Compound & System & Method & Remark & Average ECN of Al & avg. bond length (Al) [Å] & Mean QTAIM charge of Al [e] & Mean number of cations bound to F & avg. bond length (F) [Å] & Mean QTAIM charge of F [e] \\
\hline
unsupported 6-cation-layer (001) slab cleaved from ferroelectric o-HfO2 (Pca21) & polar axis c, 1×2 cell, with 2 × (OH⁻ added on the positive face and H⁺ added on the negative face), doped with 1 Al for Hf and 1 F for O per 52 Å² cell, dopants in the outermost cation layer at the polarization's positive face & r2SCAN+rVV10 & not checked against measurements & 4.9 & 1.847 & 2.50 & 2 & 2.000 & -0.84 \\